monoclinic Pu1 Rb2 Te4 Y1 [P2/m]
functional: r²SCAN+rVV10
effective mass of holes in the b direction: 0.32 m0
valence-band hole effective mass at an angle of 6° to a: 1.0 m0
effective mass of holes at 6° to the ab-plane normal: 4.6 m0